DFT results

- gallium sulfide GaS, free-standing 2D crystal: PBE+D3(BJ) electron affinity (EA) 3.77 eV
- BiSbS3, sheet: PBE+D3(BJ) cell parameter a 3.934 Å, mean NN distance 2.734 Å, distance between the outermost atomic planes 6.579 Å
- CoCuIn intermetallic in P3m1, #156: GGA-PBE E<sub>form</sub> 0.41 eV per atom
- ordered Sr<sub>0.5</sub>Ca<sub>0.5</sub>H<sub>2</sub> in P4/nmm, #129, superlattice with 2/2 periodicity: GGA-PBEsol E<sub>form</sub> -0.55 eV per atom
- ZrScRu6C2 in P4/mmm, 1 + 1 superlattice: GGA-PBE θ<sub>D</sub> from elastic constants 562.9 K
- Zn2SeTe in P3m1: Stillinger-Weber (force field) V/N 25.6 Å^3/atom
- TiSi<sub>2</sub>C<sub>3</sub> in P6<sub>3</sub>mc, #186: TPSS m<sub>e</sub>* 0.94 m₀
- CdSc2Se4, sheet, two layers, turned 180°, Se over Sc: HSE03 calculated E<sub>g</sub>^dir 1.776 eV
- ordered In<sub>0.25</sub>Ga<sub>0.25</sub>Al<sub>0.5</sub>As<sub>0.25</sub>P<sub>0.5</sub>Sb<sub>0.25</sub> in Pm, #6, superlattice with 1/1 periodicity: PBE+D3(BJ) (remark: doubtful: it includes the strain energy of another functional's geometry) E<sub>form</sub> -0.24 eV per atom
- Li<sub>2</sub>TaSbS<sub>6</sub> in R3, #146, superlattice with 1/1 periodicity: PET-OMat-S (machine-learned potential) E<sub>form</sub> -0.65 eV per atom
- vanadium tantalum titanium carbide V<sub>2</sub>TaTiC<sub>4</sub> in P2/m, #10, superlattice with 1/1 periodicity: GGA-PBE calculated density 7.980 g/cm3, mean NN distance 2.124 Å, cell parameter a 5.245 Å, lattice parameter b 3.036 Å, unit-cell edge length c 5.251 Å, β (conventional cell) 109.5 deg
- InGa2AlAs2P2 in Pm, 3 + 3 superlattice: GGA-PBEsol m<sub>h</sub>* (harmonic average over directions) 0.158 m₀
- bismuth iron oxide BiFeO<sub>3</sub> in R3c, #161: revTPSS (remark: not the ground state) calculated band-gap energy 0.00 eV
- B4 ZnO: GGA-PBE m<sub>h</sub>* (harmonic average over directions) 0.403 m₀ [measured: hole mass 0.59 m_e (wurtzite, single value)]
- HfSi<sub>2</sub>C<sub>3</sub> in P6<sub>3</sub>mc, #186: LDA m<sub>h</sub>* (harmonic average over directions) 0.428 m₀
- ordered Hf<sub>0.5</sub>Zr<sub>0.5</sub> in P-6m2, #187, superlattice with 1/1 periodicity: GGA-PBE electronic density of states near the Fermi level (within about 0.4 eV) 1.008 states/eV per atom, isotropically averaged Drude plasma energy 3.789 eV, ab-plane unscreened plasma frequency 3.853 eV, c-axis unscreened plasma energy 3.656 eV, ρ<sub>0λ</sub> averaged over transport directions 15.31 10⁻¹⁶ Ω m², resistivity–mean free path product in the basal plane 16.01 10⁻¹⁶ Ω m²
- CoCuAs2P2 in P-1, 2 + 2 superlattice: LDA V/N 15.2 Å^3/atom
- iridium platinum cobalt silicide IrPtCo<sub>2</sub>Si<sub>4</sub> in Pm, #6, superlattice with 2/2 periodicity: MACE-MPA-0 (machine-learned potential) E<sub>form</sub> -0.62 eV per atom
- LiCdB2 in P-6m2, 3 + 3 superlattice: GGA-PBEsol E<sub>form</sub> 0.23 eV per atom
- KTlTeCl<sub>6</sub> in F-43m, #216, superlattice with 1/1 periodicity: LDA m<sub>e</sub>* 0.42 m₀
- tin lead phosphide SnPbP<sub>2</sub> in P2/m, #10, superlattice with 1/1 periodicity: MACE-MPA-0 (machine-learned potential) V/N 27.0 Å^3/atom
- ordered Cs<sub>0.5</sub>Rb<sub>0.5</sub>CaYTe<sub>3</sub> in Amm2, #38, superlattice with 1/1 periodicity: GGA-PBE V/N 41.3 Å^3/atom
- MoSTe, free-standing 2D crystal, parallel-stacked bilayer with Te in the hollow position: CHGNet 0.3.0+D3(BJ) (machine-learned potential) interlayer binding energy E<sub>b</sub> of the two sheets 0.663 J/m²
- ordered TiPtGe<sub>0.5</sub>Si<sub>0.5</sub> in P-4m2, #115: WC (remark: doubtful) m<sub>e</sub>* 0.56 m₀